tetragonal Pt₂Co (space group I4/mmm, no. 139) / r2SCAN meta-GGA / net moment: 0.9 μB per atom
tetragonal CoMnTiHf (space group P4mm, no. 99) / r2SCAN meta-GGA / largest spin moment within a sphere: 1.12 μB
orthorhombic Ga₃CuSc₂ (space group Fmmm, no. 69) / r2SCAN meta-GGA / interband ε2 (3 eV): 15 / interband ε2 (5 eV): 12
triclinic TaTe₂Cl₆ (space group P-1, no. 2) / r2SCAN+SOC / valence spin splitting: 0.00 meV / valence spin splitting coefficient α: 0.00 eV Å / conduction spin splitting: 0.00 meV / conduction spin splitting coefficient α: 0.00 eV Å
triclinic C₂₀H₂₀N₆O₈Zn (space group P-1, no. 2) / r2SCAN+rVV10 / elastic constant (C11): 40.6 GPa / elastic constant (C12): 13.8 GPa / elastic constant (C13): 37.8 GPa / elastic constant (C22): 24.4 GPa / elastic constant (C23): 23.1 GPa / elastic constant (C33): 147 GPa
monoclinic AsSCl (space group P2₁/c, no. 14) / r2SCAN+rVV10 / electron density of states mass: 0.90 m_e / effective density of conduction states at 300 K: 2.2e+19 per cm³ / distance to the next conduction band: 0.02 eV / hole mass: 1.7 m_e / hole density of states mass: 2.8 m_e / effective density of valence states at 300 K: 1.2e+20 per cm³
tetragonal GaPd₄La₂Sb₃ (space group P-4m2, no. 115) / r2SCAN meta-GGA / nearest neighbours (Pd–Ga): 2.61 Å / nearest neighbours (Pd–Sb): 2.61 Å / nearest neighbours (La–Sb): 3.43 Å
monoclinic Cr₂Se₃ (space group C2/m, no. 12) / r2SCAN meta-GGA / net moment: 1.2 μB per atom
Cs2NaLiSe2 (space group Ibam) / r2SCAN+rVV10 / energy of formation: -1.4 eV per atom
triclinic C₁₆H₁₇CuNO₄S (space group P-1, no. 2) / r2SCAN+rVV10 / electrons per atom (filled shells, C 2p): 2.7 / band centre from the valence band top (filled shells, C 2p): -5.28 eV / electrons per atom (filled shells, O 2p): 4.7 / band centre from the valence band top (filled shells, O 2p): -4.29 eV / electrons per atom (filled shells, S 3p): 3.9 / band centre from the valence band top (filled shells, S 3p): -2.99 eV
monoclinic CuSrCsBr₄ (space group P2₁/m, no. 11) / r2SCAN+rVV10 shifted to the HSE06 gap / refractive index at long wavelengths: 1.81 / electronic permittivity: 3.27 / refractive index at 589 nm: 1.84 / birefringence at long wavelengths: 0.036 / birefringence at 589 nm: 0.039 / Abbe number: 34
orthorhombic NbTl₃Se₂S₂ (space group Fmm2, no. 42) / r2SCAN+SOC / valence spin splitting: 9 meV / valence spin splitting coefficient α: 0.29 eV Å / conduction spin splitting: 46 meV / conduction spin splitting coefficient α: 0.51 eV Å
Ca2ScRh4Sb3 (space group P-4m2) / r2SCAN meta-GGA / field gradient Vzz (Ca): 0.98 ×10²¹ V/m² / field gradient's asymmetry (Ca): 0.37 / quadrupole coupling size (Ca): 0.965 MHz / highest NQR line (Ca): 0.204 MHz / field gradient Vzz (Sc): 2.32 ×10²¹ V/m² / field gradient's asymmetry (Sc): 0.00
trigonal Y₂TeS₂ (space group P-3m1, no. 164) / r2SCAN+rVV10 / volume: 26 Å³ per atom
monoclinic RhCoTi₂As₂ (space group Pm, no. 6) / r2SCAN meta-GGA / hole mass (along b): 0.70 m_e / hole mass (at 4° from a): 1.1 m_e / hole mass (at 4° from the normal to the ab plane): 8.0 m_e
monoclinic SnTiNa₂Cl₈ (space group P2/m, no. 10) / r2SCAN+rVV10 / nearest neighbours (Ti–Cl): 2.35 Å / nearest neighbours (Sn–Cl): 2.65 Å / nearest neighbours (Na–Cl): 2.67 Å